Relaxed structures from a DFT study of the etch step (*O)4Si + HCl(g) → (*O)3SiCl + *OH (HCl breaking the Si-O back bond) on bare α-quartz SiO2(0001), closed by siloxane bridges

They can include metastable forms, forms that only their symmetry keeps from distorting, and reference structures, such as a clean host or a free molecule. Many lattices were held, and may come from another functional. Learned potentials proposed many of the starting structures, and made any amorphous part.

A slab (1 Cl, 15 H, 77 O and 35 Si atoms), relaxed in r2SCAN+rVV10 with the first 56 atoms held:
128
Lattice="12.8783 0 0 -6.4392 11.153 0 0 0 25" pbc="T T F"
O 4.898 0.035 6
H 0.004 0.703 6.009
O 0.299 1.628 6
H 8.283 2.296 6.009
O 8.578 3.221 6
H 3.683 3.89 6.009
O 3.978 4.815 6
H -0.916 5.483 6.009
O -0.621 6.408 6
H 7.363 7.076 6.009
O 7.658 8.001 6
H 2.764 8.669 6.009
O 3.058 9.595 6
H -1.836 10.263 6.009
H 6.634 0.006 6.192
H 2.035 1.599 6.192
H 10.314 3.192 6.192
H 5.714 4.786 6.192
H 1.115 6.379 6.192
H -3.484 7.972 6.192
H 4.794 9.565 6.192
O 7.541 0.274 6.441
O 2.942 1.867 6.441
O -1.658 3.46 6.441
O 6.621 5.053 6.441
O 2.022 6.647 6.441
O -2.578 8.24 6.441
O 5.701 9.833 6.441
Si 4.106 0.968 7.098
Si -0.493 2.562 7.098
Si 7.786 4.155 7.098
Si 3.187 5.748 7.098
Si -1.413 7.341 7.098
Si 6.866 8.935 7.098
Si 2.267 10.528 7.098
O 9.677 0.513 7.697
O 5.077 2.107 7.697
O 0.478 3.7 7.697
O 8.757 5.293 7.697
O 4.157 6.887 7.697
O -0.442 8.48 7.697
O -5.042 10.073 7.697
O -0.869 1.538 8.291
O 7.41 3.131 8.291
O 2.81 4.724 8.291
O -1.789 6.317 8.291
O 6.49 7.911 8.291
O 1.891 9.504 8.291
O -2.709 11.097 8.291
Si 10.744 0.739 8.89
Si 6.144 2.333 8.89
Si 1.545 3.926 8.89
Si -3.054 5.519 8.89
Si 5.225 7.113 8.89
Si 0.625 8.706 8.89
Si -3.974 10.299 8.89
O 6.542 0.878 9.454
O 1.946 2.471 9.452
O 10.223 4.064 9.452
O 5.625 5.657 9.45
O 1.028 7.251 9.45
O -3.575 8.845 9.453
O 4.706 10.439 9.455
O 10.149 1.571 10.133
O 5.556 3.166 10.136
O 0.957 4.759 10.136
O -3.644 6.352 10.136
O 4.638 7.946 10.137
O 0.034 9.538 10.135
O -4.563 11.133 10.136
Si 1.864 1.482 10.715
Si 10.137 3.073 10.715
Si 5.545 4.669 10.715
Si 0.944 6.263 10.716
Si -3.657 7.855 10.717
Si 4.624 9.449 10.719
Si 0.021 11.04 10.717
O 7.704 0.244 11.687
O 0.552 1.591 11.667
O 3.106 1.844 11.687
O 8.824 3.182 11.663
O -1.495 3.424 11.683
O 4.23 4.772 11.663
O 6.788 5.03 11.684
O -0.371 6.372 11.661
O 2.188 6.621 11.686
O 7.908 7.961 11.665
O -2.413 8.214 11.686
O 3.312 9.553 11.668
O 5.869 9.809 11.687
O -1.293 11.147 11.666
Si 7.831 0.319 13.303
Si 0.506 1.435 13.29
Si 3.238 1.915 13.301
Si 8.784 3.028 13.289
Si -1.37 3.507 13.298
Si 4.19 4.624 13.288
Si 6.913 5.102 13.3
Si -0.412 6.216 13.288
Si 2.31 6.695 13.303
Si 7.868 7.808 13.291
Si -2.287 8.284 13.302
Si 3.269 9.4 13.295
Si 5.994 9.881 13.304
Si -1.333 10.992 13.292
O 8.863 1.477 13.703
O 4.263 3.073 13.711
O -0.328 4.659 13.687
O 7.947 6.256 13.705
O 3.345 7.847 13.709
O -1.256 9.441 13.707
O -5.85 11.038 13.705
O 7.436 3.684 13.849
O 2.835 5.27 13.842
O -1.763 6.864 13.848
O 3.757 0.497 13.851
O 6.376 0.599 13.933
O -0.836 2.094 13.856
O 1.779 2.203 13.935
O 10.056 3.789 13.928
O 5.458 5.386 13.928
O 0.856 6.974 13.931
O 6.521 8.463 13.852
O -3.74 8.567 13.933
O 1.921 10.055 13.853
O 4.54 10.16 13.935
H 1.47 3.735 15.535
Cl 1.278 4.228 16.704

A slab (1 Cl, 15 H, 77 O and 35 Si atoms), relaxed in r2SCAN+rVV10 with the first 56 atoms held:
128
Lattice="12.8783 0 0 -6.4392 11.153 0 0 0 25" pbc="T T F"
O 4.898 0.035 6
H 0.004 0.703 6.009
O 0.299 1.628 6
H 8.283 2.296 6.009
O 8.578 3.221 6
H 3.683 3.89 6.009
O 3.978 4.815 6
H -0.916 5.483 6.009
O -0.621 6.408 6
H 7.363 7.076 6.009
O 7.658 8.001 6
H 2.764 8.669 6.009
O 3.058 9.595 6
H -1.836 10.263 6.009
H 6.634 0.006 6.192
H 2.035 1.599 6.192
H 10.314 3.192 6.192
H 5.714 4.786 6.192
H 1.115 6.379 6.192
H -3.484 7.972 6.192
H 4.794 9.565 6.192
O 7.541 0.274 6.441
O 2.942 1.867 6.441
O -1.658 3.46 6.441
O 6.621 5.053 6.441
O 2.022 6.647 6.441
O -2.578 8.24 6.441
O 5.701 9.833 6.441
Si 4.106 0.968 7.098
Si -0.493 2.562 7.098
Si 7.786 4.155 7.098
Si 3.187 5.748 7.098
Si -1.413 7.341 7.098
Si 6.866 8.935 7.098
Si 2.267 10.528 7.098
O 9.677 0.513 7.697
O 5.077 2.107 7.697
O 0.478 3.7 7.697
O 8.757 5.293 7.697
O 4.157 6.887 7.697
O -0.442 8.48 7.697
O -5.042 10.073 7.697
O -0.869 1.538 8.291
O 7.41 3.131 8.291
O 2.81 4.724 8.291
O -1.789 6.317 8.291
O 6.49 7.911 8.291
O 1.891 9.504 8.291
O -2.709 11.097 8.291
Si 10.744 0.739 8.89
Si 6.144 2.333 8.89
Si 1.545 3.926 8.89
Si -3.054 5.519 8.89
Si 5.225 7.113 8.89
Si 0.625 8.706 8.89
Si -3.974 10.299 8.89
O 10.224 4.064 9.45
O 6.544 0.878 9.453
O 1.944 2.471 9.453
O 5.625 5.658 9.453
O 1.027 7.251 9.451
O -3.576 8.843 9.452
O 4.705 10.439 9.454
O 10.152 1.572 10.135
O 5.554 3.166 10.135
O 0.956 4.759 10.136
O -3.642 6.352 10.137
O 4.635 7.946 10.135
O 0.036 9.539 10.136
O -4.563 11.132 10.136
Si 1.863 1.481 10.718
Si 10.14 3.075 10.713
Si 5.54 4.668 10.716
Si 0.945 6.262 10.715
Si -3.657 7.855 10.717
Si 4.623 9.448 10.718
Si 0.023 11.041 10.717
O 7.707 0.248 11.685
O 0.549 1.586 11.667
O 3.107 1.84 11.686
O 8.827 3.184 11.661
O -1.494 3.432 11.682
O 4.227 4.775 11.665
O 6.785 5.025 11.686
O -0.37 6.368 11.661
O 2.187 6.621 11.686
O 7.908 7.959 11.666
O -2.413 8.218 11.685
O 3.309 9.554 11.667
O 5.867 9.805 11.687
O -1.29 11.147 11.666
Si 7.833 0.32 13.302
Si 0.507 1.432 13.293
Si 3.232 1.913 13.303
Si 8.782 3.027 13.285
Si -1.363 3.505 13.296
Si 4.184 4.622 13.291
Si 6.908 5.101 13.301
Si -0.411 6.216 13.286
Si 2.311 6.695 13.303
Si 7.867 7.807 13.292
Si -2.288 8.289 13.301
Si 3.268 9.401 13.293
Si 5.992 9.877 13.303
Si -1.331 10.994 13.293
O 8.867 1.478 13.701
O 4.264 3.071 13.705
O -0.337 4.665 13.704
O 7.95 6.252 13.702
O 3.344 7.849 13.707
O -1.253 9.441 13.706
O -5.854 11.034 13.708
O -0.843 2.089 13.849
O -1.767 6.863 13.84
O 3.76 0.496 13.851
O 6.379 0.602 13.932
O 1.777 2.193 13.933
O 7.441 3.686 13.853
O 10.056 3.796 13.924
O 2.836 5.276 13.85
O 5.455 5.383 13.93
O 0.855 6.977 13.93
O 6.517 8.458 13.85
O -3.741 8.567 13.933
O 1.92 10.057 13.852
O 4.538 10.16 13.934
H 9.779 5.356 15.515
Cl -3.1 5.63 16.768

A slab (1 Cl, 15 H, 77 O and 35 Si atoms), relaxed in r2SCAN+rVV10 with the first 56 atoms held:
128
Lattice="12.8783 0 0 -6.4392 11.153 0 0 0 25" pbc="T T F"
O 4.898 0.035 6
H 0.004 0.703 6.009
O 0.299 1.628 6
H 8.283 2.296 6.009
O 8.578 3.221 6
H 3.683 3.89 6.009
O 3.978 4.815 6
H -0.916 5.483 6.009
O -0.621 6.408 6
H 7.363 7.076 6.009
O 7.658 8.001 6
H 2.764 8.669 6.009
O 3.058 9.595 6
H -1.836 10.263 6.009
H 6.634 0.006 6.192
H 2.035 1.599 6.192
H 10.314 3.192 6.192
H 5.714 4.786 6.192
H 1.115 6.379 6.192
H -3.484 7.972 6.192
H 4.794 9.565 6.192
O 7.541 0.274 6.441
O 2.942 1.867 6.441
O -1.658 3.46 6.441
O 6.621 5.053 6.441
O 2.022 6.647 6.441
O -2.578 8.24 6.441
O 5.701 9.833 6.441
Si 4.106 0.968 7.098
Si -0.493 2.562 7.098
Si 7.786 4.155 7.098
Si 3.187 5.748 7.098
Si -1.413 7.341 7.098
Si 6.866 8.935 7.098
Si 2.267 10.528 7.098
O 9.677 0.513 7.697
O 5.077 2.107 7.697
O 0.478 3.7 7.697
O 8.757 5.293 7.697
O 4.157 6.887 7.697
O -0.442 8.48 7.697
O -5.042 10.073 7.697
O -0.869 1.538 8.291
O 7.41 3.131 8.291
O 2.81 4.724 8.291
O -1.789 6.317 8.291
O 6.49 7.911 8.291
O 1.891 9.504 8.291
O -2.709 11.097 8.291
Si 10.744 0.739 8.89
Si 6.144 2.333 8.89
Si 1.545 3.926 8.89
Si -3.054 5.519 8.89
Si 5.225 7.113 8.89
Si 0.625 8.706 8.89
Si -3.974 10.299 8.89
O 6.542 0.878 9.453
O 1.946 2.471 9.451
O 10.223 4.065 9.453
O 5.624 5.658 9.452
O 1.028 7.251 9.451
O -3.575 8.845 9.453
O 4.707 10.439 9.454
O 10.149 1.572 10.133
O 5.556 3.166 10.136
O 0.957 4.759 10.136
O -3.645 6.353 10.135
O 4.637 7.947 10.136
O 0.034 9.538 10.135
O -4.563 11.133 10.137
Si 1.864 1.482 10.714
Si 10.137 3.073 10.716
Si 5.544 4.669 10.716
Si 0.944 6.263 10.717
Si -3.657 7.855 10.717
Si 4.624 9.449 10.718
Si 0.021 11.04 10.717
O 7.704 0.245 11.686
O 0.552 1.59 11.666
O 3.106 1.843 11.686
O 8.824 3.182 11.664
O -1.495 3.424 11.684
O 4.23 4.771 11.665
O 6.787 5.029 11.685
O -0.37 6.373 11.663
O 2.188 6.62 11.686
O 7.908 7.961 11.666
O -2.413 8.214 11.686
O 3.311 9.554 11.667
O 5.868 9.81 11.687
O -1.293 11.146 11.666
Si 7.831 0.319 13.302
Si 0.503 1.433 13.288
Si 3.239 1.913 13.299
Si 8.784 3.029 13.29
Si -1.37 3.508 13.3
Si 4.189 4.624 13.291
Si 6.912 5.102 13.302
Si -0.411 6.216 13.289
Si 2.311 6.695 13.303
Si 7.867 7.808 13.292
Si -2.287 8.284 13.302
Si 3.269 9.401 13.293
Si 5.993 9.881 13.304
Si -1.332 10.991 13.291
O 8.863 1.477 13.703
O 4.26 3.072 13.713
O -0.329 4.66 13.689
O 7.946 6.257 13.705
O 3.347 7.848 13.706
O -1.255 9.44 13.706
O -5.851 11.038 13.707
O 3.757 0.495 13.849
O 7.436 3.683 13.85
O 2.835 5.272 13.846
O -1.762 6.865 13.848
O 6.376 0.599 13.932
O -0.836 2.094 13.856
O 1.779 2.2 13.932
O 10.055 3.789 13.93
O 5.458 5.384 13.931
O 0.857 6.976 13.931
O 6.52 8.463 13.852
O -3.741 8.568 13.933
O 1.92 10.056 13.852
O 4.539 10.162 13.934
H 1.502 3.526 15.551
Cl 1.259 4 16.72

A slab (1 Cl, 15 H, 77 O and 35 Si atoms), relaxed in r2SCAN+rVV10 with the first 56 atoms held:
128
Lattice="12.8783 0 0 -6.4392 11.153 0 0 0 25" pbc="T T F"
O 4.898 0.035 6
H 0.004 0.703 6.009
O 0.299 1.628 6
H 8.283 2.296 6.009
O 8.578 3.221 6
H 3.683 3.89 6.009
O 3.978 4.815 6
H -0.916 5.483 6.009
O -0.621 6.408 6
H 7.363 7.076 6.009
O 7.658 8.001 6
H 2.764 8.669 6.009
O 3.058 9.595 6
H -1.836 10.263 6.009
H 6.634 0.006 6.192
H 2.035 1.599 6.192
H 10.314 3.192 6.192
H 5.714 4.786 6.192
H 1.115 6.379 6.192
H -3.484 7.972 6.192
H 4.794 9.565 6.192
O 7.541 0.274 6.441
O 2.942 1.867 6.441
O -1.658 3.46 6.441
O 6.621 5.053 6.441
O 2.022 6.647 6.441
O -2.578 8.24 6.441
O 5.701 9.833 6.441
Si 4.106 0.968 7.098
Si -0.493 2.562 7.098
Si 7.786 4.155 7.098
Si 3.187 5.748 7.098
Si -1.413 7.341 7.098
Si 6.866 8.935 7.098
Si 2.267 10.528 7.098
O 9.677 0.513 7.697
O 5.077 2.107 7.697
O 0.478 3.7 7.697
O 8.757 5.293 7.697
O 4.157 6.887 7.697
O -0.442 8.48 7.697
O -5.042 10.073 7.697
O -0.869 1.538 8.291
O 7.41 3.131 8.291
O 2.81 4.724 8.291
O -1.789 6.317 8.291
O 6.49 7.911 8.291
O 1.891 9.504 8.291
O -2.709 11.097 8.291
Si 10.744 0.739 8.89
Si 6.144 2.333 8.89
Si 1.545 3.926 8.89
Si -3.054 5.519 8.89
Si 5.225 7.113 8.89
Si 0.625 8.706 8.89
Si -3.974 10.299 8.89
O 6.572 0.892 9.475
O 1.93 2.477 9.465
O 10.161 4.063 9.512
O 5.657 5.68 9.493
O 1.076 7.266 9.46
O -3.553 8.902 9.529
O 4.729 10.46 9.482
O 9.092 6.447 9.968
O 10.109 1.593 10.085
O 5.566 3.175 10.129
O 0.951 4.772 10.136
O 4.642 7.962 10.128
O 0.01 9.54 10.119
O -4.601 11.152 10.119
Si 1.881 1.481 10.716
Si 5.608 4.665 10.742
Si 1.021 6.282 10.731
Si -3.681 7.847 10.741
Si 4.639 9.452 10.734
Si 0.02 11.034 10.724
Si 10.019 3.059 10.771
H -0.68 2.377 11.485
O 5.122 0.022 11.637
O 7.683 0.154 11.744
O 0.565 1.613 11.707
O 3.104 1.846 11.69
O -1.415 3.056 11.682
O 4.296 4.752 11.687
O 6.866 4.95 11.726
O -0.24 6.476 11.718
O 2.302 6.566 11.675
O 7.902 7.926 11.722
O -2.418 8.141 11.711
O 3.324 9.543 11.678
O 5.88 9.821 11.711
O 8.822 2.817 11.831
Cl -2.768 5.215 12.17
Si 3.268 1.896 13.305
Si 4.259 4.565 13.305
Si -0.332 6.246 13.334
Si 2.416 6.635 13.297
Si -2.26 8.247 13.326
Si 3.285 9.347 13.301
Si 5.994 9.898 13.331
Si -1.366 10.972 13.256
Si 7.781 0.177 13.367
Si 0.549 1.469 13.385
Si -1.446 3.58 13.375
Si 6.979 5.046 13.353
Si 7.869 7.794 13.353
Si 8.781 2.829 13.474
O -1.244 9.436 13.65
O 4.347 3.004 13.693
O -0.31 4.668 13.696
O 3.463 7.792 13.679
O -5.852 11.063 13.738
O 3.715 0.446 13.824
O 7.889 6.267 13.835
O 8.786 1.287 13.913
O -0.767 2.172 13.887
O 7.48 3.634 13.938
O 2.905 5.206 13.857
O 6.543 8.505 13.904
O 1.885 9.893 13.857
O 4.525 10.165 13.942
O 6.33 0.537 13.957
O 1.84 2.219 13.966
O 5.51 5.315 13.963
O 0.989 6.923 13.968
O -1.591 6.962 14.011
O -3.709 8.524 13.969
O 10.069 3.446 14.218

A slab (1 Cl, 15 H, 77 O and 35 Si atoms), relaxed in r2SCAN+rVV10 with the first 56 atoms held:
128
Lattice="12.8783 0 0 -6.4392 11.153 0 0 0 25" pbc="T T F"
O 4.898 0.035 6
H 0.004 0.703 6.009
O 0.299 1.628 6
H 8.283 2.296 6.009
O 8.578 3.222 6
H 3.683 3.89 6.009
O 3.978 4.815 6
H -0.916 5.483 6.009
O -0.621 6.408 6
H 7.363 7.076 6.009
O 7.658 8.001 6
H 2.764 8.669 6.009
O 3.058 9.595 6
H -1.836 10.263 6.009
H 6.634 0.006 6.192
H 2.035 1.599 6.192
H 10.314 3.192 6.192
H 5.714 4.786 6.192
H 1.115 6.379 6.192
H -3.484 7.972 6.192
H 4.794 9.565 6.192
O 7.541 0.274 6.441
O 2.942 1.867 6.441
O -1.658 3.46 6.441
O 6.621 5.054 6.441
O 2.022 6.647 6.441
O -2.578 8.24 6.441
O 5.701 9.833 6.441
Si 4.106 0.968 7.098
Si -0.493 2.562 7.098
Si 7.786 4.155 7.098
Si 3.186 5.748 7.098
Si -1.413 7.342 7.098
Si 6.866 8.935 7.098
Si 2.267 10.528 7.098
O 9.677 0.514 7.697
O 5.077 2.107 7.697
O 0.478 3.7 7.697
O 8.757 5.293 7.697
O 4.157 6.887 7.697
O -0.442 8.48 7.697
O -5.042 10.073 7.697
O -0.869 1.538 8.291
O 7.41 3.131 8.291
O 2.81 4.724 8.291
O -1.789 6.317 8.291
O 6.49 7.911 8.291
O 1.891 9.504 8.291
O -2.709 11.097 8.291
Si 10.744 0.739 8.89
Si 6.144 2.333 8.89
Si 1.545 3.926 8.89
Si -3.054 5.519 8.89
Si 5.224 7.113 8.89
Si 0.625 8.706 8.89
Si -3.974 10.299 8.89
O 1.962 2.487 9.448
O 1.051 7.249 9.447
O 6.572 0.888 9.467
O 10.172 4.076 9.539
O 5.657 5.682 9.497
O -3.559 8.898 9.53
O 4.724 10.454 9.464
O 9.112 6.449 9.978
O 1.852 0.005 10.111
O 10.095 1.58 10.087
O 5.581 3.178 10.135
O 0.888 4.749 10.143
O 4.625 7.96 10.121
O 0.037 9.542 10.134
Si 1.89 1.489 10.707
Si 5.609 4.669 10.75
Si 0.995 6.281 10.728
Si 4.625 9.453 10.72
Si 0.024 11.044 10.729
Si 10.038 3.034 10.759
Si -3.675 7.853 10.756
H -0.643 3.663 11.158
O 5.121 0.029 11.631
O 0.58 1.641 11.646
O -1.382 3.225 11.63
O 3.299 9.564 11.647
O 7.679 0.21 11.748
O 3.129 1.867 11.666
O 4.29 4.754 11.687
O 6.862 4.959 11.74
O -0.265 6.452 11.719
O 2.287 6.557 11.65
O 7.906 7.922 11.735
O -2.414 8.181 11.723
O 5.864 9.811 11.695
O 8.924 2.83 11.89
Cl -2.847 5.322 12.305
Si 0.501 1.518 13.279
Si 3.225 1.916 13.287
Si 4.24 4.566 13.307
Si 2.419 6.655 13.273
Si -2.268 8.284 13.342
Si 3.266 9.376 13.271
Si 5.976 9.937 13.313
Si -1.389 11.011 13.254
Si 7.764 0.211 13.375
Si -1.47 3.646 13.413
Si 6.963 5.067 13.37
Si -0.337 6.29 13.352
Si 7.851 7.821 13.37
Si 8.797 2.854 13.531
O 3.463 7.817 13.635
O 4.31 3.012 13.707
O -0.314 4.711 13.723
O -1.262 9.481 13.666
O -5.893 11.12 13.693
O 3.682 0.47 13.811
O -0.821 2.203 13.813
O 2.889 5.229 13.845
O 1.864 9.915 13.835
O 1.786 2.26 13.909
O 7.48 3.655 13.944
O 7.824 6.306 13.885
O 0.998 6.969 13.942
O 6.535 8.558 13.908
O 4.499 10.199 13.911
O 6.309 0.578 13.952
O 8.769 1.309 13.951
O 5.488 5.309 13.972
O -3.72 8.538 13.983
O -1.56 7.033 14.054
O 10.068 3.477 14.292

A slab (1 Cl, 15 H, 77 O and 35 Si atoms), relaxed in r2SCAN+rVV10 with the first 56 atoms held:
128
Lattice="12.8783 0 0 -6.4392 11.153 0 0 0 25" pbc="T T F"
O 4.898 0.035 6
H 0.004 0.703 6.009
O 0.299 1.628 6
H 8.283 2.296 6.009
O 8.578 3.221 6
H 3.683 3.89 6.009
O 3.978 4.815 6
H -0.916 5.483 6.009
O -0.621 6.408 6
H 7.363 7.076 6.009
O 7.658 8.001 6
H 2.764 8.669 6.009
O 3.058 9.595 6
H -1.836 10.263 6.009
H 6.634 0.006 6.192
H 2.035 1.599 6.192
H 10.314 3.192 6.192
H 5.714 4.786 6.192
H 1.115 6.379 6.192
H -3.484 7.972 6.192
H 4.794 9.565 6.192
O 7.541 0.274 6.441
O 2.942 1.867 6.441
O -1.658 3.46 6.441
O 6.621 5.053 6.441
O 2.022 6.647 6.441
O -2.578 8.24 6.441
O 5.701 9.833 6.441
Si 4.106 0.968 7.098
Si -0.493 2.562 7.098
Si 7.786 4.155 7.098
Si 3.187 5.748 7.098
Si -1.413 7.341 7.098
Si 6.866 8.935 7.098
Si 2.267 10.528 7.098
O 9.677 0.513 7.697
O 5.077 2.107 7.697
O 0.478 3.7 7.697
O 8.757 5.293 7.697
O 4.157 6.887 7.697
O -0.442 8.48 7.697
O -5.042 10.073 7.697
O -0.869 1.538 8.291
O 7.41 3.131 8.291
O 2.81 4.724 8.291
O -1.789 6.317 8.291
O 6.49 7.911 8.291
O 1.891 9.504 8.291
O -2.709 11.097 8.291
Si 10.744 0.739 8.89
Si 6.144 2.333 8.89
Si 1.545 3.926 8.89
Si -3.054 5.519 8.89
Si 5.225 7.113 8.89
Si 0.625 8.706 8.89
Si -3.974 10.299 8.89
O 10.198 4.052 9.413
O 4.717 10.439 9.446
O 6.548 0.88 9.45
O 1.943 2.472 9.465
O 5.638 5.663 9.454
O 0.978 7.247 9.487
O -3.546 8.861 9.468
O 10.15 1.574 10.134
O 5.545 3.165 10.13
O 0.972 4.75 10.143
O -3.634 6.359 10.134
O 4.628 7.945 10.131
O 0.058 9.553 10.14
O -4.584 11.137 10.134
Si 1.882 1.478 10.724
Si 10.255 3.088 10.702
Si 5.567 4.666 10.714
Si 0.938 6.245 10.748
Si -3.617 7.856 10.723
Si 4.632 9.448 10.709
Si 0.05 11.054 10.723
H -0.485 2.925 11.369
O -1.296 3.431 11.53
O 5.183 0 11.682
O 7.738 0.29 11.678
O 0.56 1.654 11.687
O 3.117 1.81 11.702
O 4.262 4.79 11.67
O 6.832 4.984 11.667
O -0.349 6.252 11.736
O 2.199 6.62 11.688
O 7.949 7.987 11.667
O -2.359 8.177 11.69
O 3.326 9.571 11.661
O 5.888 9.795 11.667
O 9.063 3.31 11.768
Si 7.884 0.361 13.295
Si 0.514 1.472 13.332
Si 3.265 1.905 13.317
Si 4.236 4.627 13.294
Si 6.984 5.07 13.282
Si 2.335 6.698 13.305
Si 7.913 7.813 13.289
Si -2.232 8.267 13.308
Si 3.293 9.417 13.287
Si 6.028 9.881 13.281
Si -1.283 10.995 13.308
Si 8.959 3.06 13.367
Si -0.393 6.137 13.363
O -5.819 11.053 13.648
O 8.957 1.482 13.694
O 4.293 3.069 13.696
O 7.99 6.256 13.675
O 3.36 7.865 13.7
O -1.208 9.437 13.706
O 7.552 3.678 13.843
O 1.954 10.086 13.845
O 3.806 0.497 13.874
O 6.426 0.62 13.934
O 1.811 2.205 13.948
O -0.287 4.637 13.922
O 2.896 5.294 13.86
O 5.532 5.346 13.926
O -1.728 6.851 13.887
O 0.883 6.953 13.944
O 6.57 8.478 13.852
O -3.689 8.564 13.93
O 4.578 10.163 13.92
O -0.813 2.065 13.984
O 10.116 3.785 14.21
Si -1.227 3.512 14.581
Cl -0.995 3.511 16.581

A slab (1 Cl, 15 H, 77 O and 35 Si atoms), relaxed in r2SCAN+rVV10 with the first 56 atoms held:
128
Lattice="12.8783 0 0 -6.4392 11.153 0 0 0 25" pbc="T T F"
O 4.898 0.035 6
H 0.004 0.703 6.009
O 0.299 1.628 6
H 8.283 2.296 6.009
O 8.578 3.221 6
H 3.683 3.89 6.009
O 3.978 4.815 6
H -0.916 5.483 6.009
O -0.621 6.408 6
H 7.363 7.076 6.009
O 7.658 8.001 6
H 2.764 8.669 6.009
O 3.058 9.595 6
H -1.836 10.263 6.009
H 6.634 0.006 6.192
H 2.035 1.599 6.192
H 10.314 3.192 6.192
H 5.714 4.786 6.192
H 1.115 6.379 6.192
H -3.484 7.972 6.192
H 4.794 9.565 6.192
O 7.541 0.274 6.441
O 2.942 1.867 6.441
O -1.658 3.46 6.441
O 6.621 5.053 6.441
O 2.022 6.647 6.441
O -2.578 8.24 6.441
O 5.701 9.833 6.441
Si 4.106 0.968 7.098
Si -0.493 2.562 7.098
Si 7.786 4.155 7.098
Si 3.187 5.748 7.098
Si -1.413 7.341 7.098
Si 6.866 8.935 7.098
Si 2.267 10.528 7.098
O 9.677 0.513 7.697
O 5.077 2.107 7.697
O 0.478 3.7 7.697
O 8.757 5.293 7.697
O 4.157 6.887 7.697
O -0.442 8.48 7.697
O -5.042 10.073 7.697
O -0.869 1.538 8.291
O 7.41 3.131 8.291
O 2.81 4.724 8.291
O -1.789 6.317 8.291
O 6.49 7.911 8.291
O 1.891 9.504 8.291
O -2.709 11.097 8.291
Si 10.744 0.739 8.89
Si 6.144 2.333 8.89
Si 1.545 3.926 8.89
Si -3.054 5.519 8.89
Si 5.225 7.113 8.89
Si 0.625 8.706 8.89
Si -3.974 10.299 8.89
O 6.58 0.901 9.495
O 1.926 2.481 9.498
O 10.276 4.143 9.533
O 5.633 5.669 9.471
O 1.053 7.265 9.468
O -3.586 8.853 9.461
O 4.67 10.502 9.628
O 10.023 1.728 9.922
O 5.54 3.172 10.122
O 0.939 4.768 10.12
O 9.183 6.37 10.102
O 4.602 7.956 10.1
O 0.053 9.55 10.135
O -4.574 11.141 10.136
Si 10.131 3.105 10.747
Si 5.547 4.665 10.724
Si 0.949 6.262 10.721
Si -3.676 7.851 10.715
Si 0.068 11.042 10.744
Si 1.894 1.477 10.752
Si 4.588 9.392 10.818
H 11.862 0.971 11.603
O -0.376 6.399 11.647
O 3.149 1.822 11.701
O 8.84 3.155 11.735
O -1.471 3.435 11.714
O 4.235 4.756 11.674
O 6.795 5 11.696
O 2.183 6.551 11.725
O 7.915 7.952 11.696
O -2.413 8.202 11.662
O -1.257 11.142 11.676
O 7.736 0.193 11.762
O 0.616 1.56 11.779
O 3.29 9.32 11.795
O 5.854 9.628 11.806
Cl 10.751 0.772 12.26
Si 3.32 1.861 13.316
Si -1.328 3.502 13.342
Si 4.208 4.575 13.296
Si 6.921 5.095 13.312
Si -0.426 6.218 13.267
Si 2.286 6.579 13.346
Si 7.909 7.784 13.32
Si -2.274 8.256 13.275
Si -1.306 10.924 13.291
Si 7.83 0.261 13.391
Si 0.584 1.422 13.44
Si 8.782 3.005 13.365
Si 3.261 9.243 13.429
Si 5.979 9.786 13.427
O 4.364 3.017 13.689
O -0.315 4.684 13.687
O 7.988 6.225 13.703
O -1.197 9.369 13.669
O 3.781 0.414 13.842
O -1.791 6.828 13.825
O -5.922 11.011 13.801
O 8.751 1.477 13.87
O 7.444 3.696 13.901
O 2.816 5.144 13.853
O 5.458 5.38 13.929
O 0.84 6.941 13.949
O 3.307 7.697 13.851
O -3.702 8.568 13.936
O 1.952 10.012 13.943
O 6.365 0.52 13.995
O 1.902 2.125 14.018
O -0.652 2.222 14.044
O 10.09 3.72 13.982
O 6.598 8.408 13.971
O 4.546 9.902 14.144
